1. diamond cubic Si (Fd-3m), interstitial As, charge +1: r2SCAN interatomic distance r(As–Si) to the 5th closest Si atom 3.03 Å, As–Si stretching force constant for the 5th nearest Si atom 0.8 eV/Å²
2. zinc-blende carborundum, As substitutional on C (As(C)), charge +1: PBEsol d(As–Si) for the 4 closest Si atoms 2.19 Å, force constant k of the As–Si stretch (4 nearest Si atoms) 15.2 eV/Å²